Calculated properties

## amorphous indium gallium zinc oxide with an atomic ratio of In:Ga:Zn = 3:1:1, In atom (bonded to 6 O; 3.74 Å from the defect) at an O vacancy holding two H (charge +2; as one H on metal and a hydroxyl; the missing O was bonded to 2 In and 2 Zn; nearest metals In at 2.0 Å, Zn at 2.2 Å, In at 2.4 Å, Zn at 2.7 Å and Zn at 3.1 Å)
HSE06 on r2SCAN geometries results
remark: such values missed their lab check, which had only other elements; a learned potential made the glass
¹¹⁵In C_Q: -288 MHz

## amorphous In-Ga-Zn oxide (In:Ga:Zn = 3:1:2), In atom (bonded to 6 O at 2.14 to 2.38 Å), defect-free, quenched sample 7
r2SCAN with semicore states results
remark: such values missed their lab check, which had only other elements; a learned potential made the glass
¹¹⁵In C_Q: -143 MHz

## amorphous indium gallium zinc oxide with an atomic ratio of In:Ga:Zn = 2:1:1, In atom (with a share of the trapped electrons; neighbours O at 2.07, 2.11 and 2.20 Å; nearest metal Zn at 2.63 Å; 4.41 Å from the defect) at interstitial H (charge -1; as a hydroxyl; nearest metals In at 2.5 Å, Zn at 2.6 Å, Ga at 2.6 Å, In at 2.6 Å and In at 3.0 Å)
LAK on r2SCAN geometries results
remark: such values missed their lab check, which had only other elements; a learned potential made the glass; it may ionize in a larger cell; metals trap two of the electrons, and in HSE06 such forms are almost never as stable as charge +1; includes a lasting rearrangement of the glass; the sign means little, as η is near 1
¹¹⁵In C_Q: -240 MHz
EFG tensor asymmetry: 0.92

## amorphous ternary oxide containing indium and gallium in a mole ratio of 1 to 1, In atom (bonded to 6 O; 2.07 Å from the defect) at an O vacancy (charge +2; the missing O was bonded to 4 In; nearest metals In at 2.1 Å, In at 2.2 Å, In at 2.5 Å, In at 2.7 Å and Ga at 3.7 Å)
r2SCAN results
remark: such values missed their lab check, which had only other elements; a learned potential made the glass
¹¹⁵In C_Q: 104 MHz
EFG tensor asymmetry: 0.61